DFT results

| compound | symmetry | case | theory | remark | effective mass of electrons [m_0] |
|---|---|---|---|---|---|
| RbLiPtF6 | P-31c, trigonal | - | PBEsol | doubtful | 6.19 |
| MgZn5SiO8 | Immm | - | r²SCAN | - | 0.29 |
| C7H7ClO4 | P-1, triclinic | under 1 GPa | OFR2 | doubtful | 6.43 |
| GaAlPAs | P3m1, trigonal | (0001)-plane biaxial strain: +3%, cell clamped out of plane | WC | - | 0.07 |